We ran MGGAC on Li4OBrI (No. 107) and found that its m$_{h}$* (harmonic average over directions) is 2.409 m₀. When ordered Ba$_{0.5}$Ca$_{0.5}$Mo$_{2}$O$_{4}$ (Amm2) (uniaxially strained by +2.4% along [001]) is calculated with DFT-PBEsol, the DOS within ~0.4 eV of E$_{F}$ is 0.310 states/eV per atom, the strain-induced change in total energy is 5.157 meV per atom and the stress along the uniaxial loading direction (positive for tension) is 5.940 GPa. We ran DFT (LDA) on Cs$_{2}$Ag$_{2}$TiTe$_{4}$ (C222) and found that its m$_{h}$* (harmonic average over directions) is 0.547 m₀. When Mg$_{3}$GaN$_{3}$ (P4/mmm) is calculated with DFT-PBEsol (remark: without LO-TO splitting), the ω$_{max}$(Γ) is 799 1/cm. When Ga$_{4}$AlP$_{2}$Bi$_{2}$Sb (Cm) is calculated with DFT-PBEsol, the ΔH$_{f}$ is -0.12 eV atom⁻¹. We ran PET-MAD-S 1.6 (machine-learned potential) on Al3B2As5 (Imm2) and found that its elastic Debye temperature θ$_{D}$ is 473.4 K. When TiGe2 (Fddd) (on the lattice of TiSi2) is calculated with DFT (r2SCAN), the ⟨d$_{NN}$⟩ is 2.538 Å and the mean distance between the germanium site and the 10 closest atoms is 2.665 Å. We ran DFT (r2SCAN) on ordered Zr$_{0.5}$Ti$_{0.5}$N (C2/m) and found that its DOS within ~0.4 eV of E$_{F}$ is 0.389 states/eV per atom and its largest normal-mode wavenumber at the simulation cell's Brillouin-zone center is 535.4 1/cm.